* Sc2InTe (space group P63/mmc): r²SCAN mass per unit volume 5.40 g/cm³, energy relative to the most stable decomposition products 145 meV/atom, atomization energy per atom 3.99 eV per atom, N(E<sub>F</sub>) 0.67 per eV per atom
* ZnCd<sub>2</sub>S<sub>3</sub> (space group Cc), P<sub>S</sub>: r²SCAN+rVV10, against HSE06's band edges acceptor ionization energy 1.00 eV, deepest defect transition level, from the nearer of the VBM and CBM 1.00 eV
* ScYSrTe<sub>4</sub> (space group Pnma): r²SCAN theoretical Kane energy E<sub>P</sub> of the lowest direct interband transition 0.00 eV
* Sb<sub>2</sub>Te<sub>3</sub> (antimony tritelluride) (space group Pnma): phonons at Γ and the response to a field (r²SCAN+rVV10) ε<sub>s</sub> (AMSET input) 97.1, effective polar optical phonon energy 15 meV
* ZrMoN2 (space group P63/mmc): r²SCAN+rVV10 net magnetization 0.00 Bohr magnetons per atom
* Ti6Rh7Ga16 (space group Fm-3m): r²SCAN mass per unit volume 8.02 g/cm³, energy relative to the most stable decomposition products 65 meV/atom, atomization energy per atom 4.44 eV per atom, N(E<sub>F</sub>) 0.48 per eV per atom
* La4MgSi3O13 (space group P63): r²SCAN phononic thermal conductivity κ<sub>ph</sub> parallel to the crystallographic a axis at 300 K from the BTE at the r2SCAN level 1.65 W/(m K), κ<sub>ph</sub>(300 K) parallel to b from the Peierls–Boltzmann equation at the r²SCAN level 1.65 W/(m K), r2SCAN BTE lattice thermal conductivity along c at 300 K 1.78 W/(m K), phonon MFP at 50% of cumulative κ<sub>L</sub> at 300 K from the Boltzmann transport equation with r2SCAN 17.4 nm, direction-averaged phonon thermal conductivity of the isotopically pure crystal at 300 K from the Boltzmann transport equation with r2SCAN 1.71 W/(m K), fractional four-phonon contribution to the inverse lifetime of heat-carrying phonons at 300 K from Boltzmann transport theory at the r2SCAN level 7.4 %
* C49 titanium disilicide: r²SCAN net magnetization 0.00 Bohr magnetons per atom
* Al<sub>5</sub>CoFe<sub>4</sub> (space group P4/mmm), (103)-oriented surface: r²SCAN work function Φ 4.44 eV
* GaMn<sub>3</sub>V<sub>2</sub> (space group Cmmm): r²SCAN mass per unit volume 6.80 g/cm³, energy relative to the most stable decomposition products 3 meV/atom, atomization energy per atom 3.93 eV per atom, N(E<sub>F</sub>) 0.40 per eV per atom
* Si<sub>2</sub>TeS (space group P2<sub>1</sub>/m): HSE06 with spin-orbit coupling theoretical band gap 0.43 eV
* FeBa<sub>2</sub>TlO<sub>5</sub> (space group Ima2): r²SCAN+U ΔE<sub>f</sub> -2.11 eV per atom
* Ni<sub>2</sub>MgLaGe<sub>2</sub> (space group P-3m1): a learned potential, harmonic, on a structure that the potential relaxed and DFT didn't minimum optical mode frequency at Γ from a machine-learning force field (MLFF, imaginary modes negative) 85 cm-1, maximum phonon frequency at Γ from a machine-learned interatomic potential (no NAC) 306 cm-1, lowest phonon frequency at cell-doubling wavevectors from a machine-learning potential (negative if imaginary) 59 cm-1, imaginary soft-mode frequency from an ML potential (most negative value, 0 if none) 0 cm-1, maximum phonon frequency (machine-learning potential) 315 cm-1, MLIP-predicted mean phonon wavenumber 166 cm-1
* ZnTi<sub>2</sub>N MAX phase: isotropic Eliashberg theory in r²SCAN isotropic Eliashberg T<sub>c</sub> 0.8 K
* Na2ZnGe (space group Cmcm): r²SCAN net magnetization 0.00 Bohr magnetons per atom
* cubic perovskite CsCaF3 (space group Pm-3m), temperature: 300: Boltzmann equation in the hybrid HSE06 average lattice thermal conductivity at 300 K from the Boltzmann transport equation (HSE06) 2.79 W/(m K), HSE06 Boltzmann-transport lattice thermal conductivity κ<sub>l</sub> along the poorest-conducting direction at 300 K 2.79 W/(m K), κ<sub>L</sub>,max/κ<sub>L</sub>,min at 300 K (HSE06, BTE) 1.00, phonon ⟨Γ/ω⟩ at 300 K (HSE06, BTE) 4.80 %, ratio of coherences' conductivity κ<sub>C</sub> to total lattice thermal conductivity at 300 K (Boltzmann equation, HSE06) 9.24 %
* SnGa<sub>4</sub>Se<sub>7</sub> (space group Pc): HSE06 with spin-orbit coupling where it matters, over all directions average electron effective mass 0.31 m₀
* CoMn<sub>2</sub> (space group Cmcm): r²SCAN maximum atomic magnetic moment μ<sub>max</sub> 3.42 μ_B, magnetisation μ<sub>0M</sub> 0.00 T, spin polarization ratio at the Fermi energy (absolute value) 0.00 %
* IrOs<sub>3</sub>Hf<sub>4</sub> (space group Im-3m), (110)-oriented surface: r²SCAN surface energy σ 2.31 J m-2
* NbCoGe (space group F-43m): r²SCAN static dielectric constant κ 31.9
* Al<sub>4</sub>ZrC<sub>4</sub> (space group P-3m1), start: PBEsol: G0W0@PBEsol G0W0/PBEsol hot-electron lifetime at 2 eV 6.9 fs, electron IMFP at 2 eV from PBEsol-based G0W0 4.4 nm, G0W0/PBEsol hot-hole lifetime at 2 eV 4.3 fs, hole λ<sub>inel</sub> (2 eV, G₀W₀ on PBEsol) 1.9 nm, electron IMFP at 5 eV from PBEsol-based G0W0 1.8 nm
* Zn<sub>3</sub>Ni<sub>2</sub>Si (space group Fd-3m), (100)-oriented surface, no spin: r²SCAN surface energy σ 1.49 J m-2
* BiGa<sub>2</sub>Ca<sub>5</sub> (space group I4/mcm): r²SCAN ΔE<sub>f</sub> -0.65 eV per atom
* orthorhombic indium monosulfide (space group Pnnm): an independent-particle absorption spectrum (r²SCAN+rVV10, shifted to HSE06's gap) theoretical absorption onset relative to the band gap 0.62 eV, birefringence Δn at 589 nm 0.609, index of refraction at 589 nm 3.22